Compound & Symmetry & Case & Method & Remark & Result \\
\hline
NbMo$_{3}$ & P4/mmm, #123 & - & DFT-PBE & - & cell volume per atom 16.3 Å^3/atom \\
In2SeS & - & sheet & PET-OMat-S+D3(BJ) (machine-learned potential) & - & enthalpy of formation -0.47 eV atom⁻¹ \\
TaGeSi & Fdd2 & - & PET-MAD-S 1.6 (machine-learned potential) & - & enthalpy of formation -0.31 eV atom⁻¹ \\
YInOSe & Pmm2, #25 & - & DFT-PBE & - & cell volume per atom 28.6 Å^3/atom \\
Cd$_{2}$AsI & - & nanosheet & DFT (LDA) & - & calculated energy gap 0.19 eV \\
ZrSnS$_{4}$ & C2/m, #12 & - & DFT (LDA) & - & DOS within ~0.4 eV of E$_{F}$ 0.137 states/eV per atom \\
Co$_{2}$PdPtNi$_{2}$ & P3m1, #156 & 1 + 1 superlattice & DFT-PBEsol & - & net spin moment 0.90 Bohr magnetons per atom \\
2H-BaMnO$_{3}$ & P6$_{3}$/mmc, #194 & - & DFT-PBE & not the ground state & net spin moment 0.60 Bohr magnetons per atom \\
Li$_{2}$VS$_{2}$ & Fmm2, #42 & - & SevenNet-l3i5 (machine-learned potential) & - & cell volume per atom 17.8 Å^3/atom \\
ordered Mg$_{0.5}$Zn$_{0.5}$SnSe$_{2}$ & Pm, #6 & 1 + 1 superlattice & HSE06@PBE & - & calculated energy gap 0.99 eV \\
InNaO & P4/mmm, #123 & - & DFT-PBE & - & enthalpy of formation -0.91 eV atom⁻¹ \\
BaSrZrSnO$_{6}$ & P4mm, #99 & 1 + 1 superlattice & HSE06@PBE & - & calculated energy gap 4.21 eV \\
ordered Hf$_{0.5}$Zr$_{0.5}$VSiGe & Pmm2, #25 & 1 + 1 superlattice & DFT (LDA) & - & DOS within ~0.4 eV of E$_{F}$ 0.769 states/eV per atom \\
WGeSi & I4mm & - & AM05 & doubtful: it includes the strain energy of another functional's geometry & enthalpy of formation -0.24 eV atom⁻¹ \\
Rb$_{2}$NaAuO & P4/mmm, #123 & - & SevenNet-l3i5 (machine-learned potential) & - & Voigt–Reuss–Hill shear modulus 11.63 GPa; polycrystalline Young's modulus (Hill) 28.53 GPa; second-order elastic constant C$_{11}$ 34.89 GPa; second-order elastic constant C$_{12}$ 7.76 GPa; second-order elastic constant C$_{13}$ 8.19 GPa; second-order elastic constant C$_{33}$ 38.46 GPa \\
Sb$_{2}$Se$_{2}$Te & - & nanosheet, two layers, turned 180°, Se over Se & HSE06@PBE & doubtful & ionisation energy 4.54 eV \\
GaS & - & sheet, two layers, parallel, S over Ga & HSE06@PBE & - & EA 3.57 eV \\
PtAg2Au2 & P2/m & 1 + 1 superlattice & LAK & - & calculated energy gap 0.00 eV \\
Ga2AlInP4 & P2221 & 2 + 2 superlattice & DFT-PBE & - & calculated energy gap 1.35 eV \\
ZrS$_{2}$ & - & nanosheet, two layers, turned 180°, S over S & rSCAN & - & EA 5.51 eV \\
TiPtSi & F$\bar{4}$3m, #216 & - & DFT-PBE & - & average electron effective mass 0.54 mₑ \\
ordered ZrBr$_{1.5}$Cl$_{1.5}$ & P$\bar{6}$2m, #189 & - & PBE+D3(BJ) & - & a-axis length 6.572 Å; unit-cell parameter c 6.098 Å; density ρ 3.847 g/cc; average nearest-neighbour interatomic distance 2.597 Å; mean Zr–neighbor distance (8 nearest neighbors) 2.724 Å \\
ordered Sc$_{0.5}$Al$_{0.5}$BN$_{2}$ & P3m1, #156 & 1 + 1 superlattice & DFT (LDA) & - & directionally averaged hole effective mass (harmonic mean) 0.776 mₑ \\
ordered ZnS$_{0.75}$Se$_{0.25}$ & Cm, #8 & - & PBE0@PBE & - & calculated energy gap 3.63 eV \\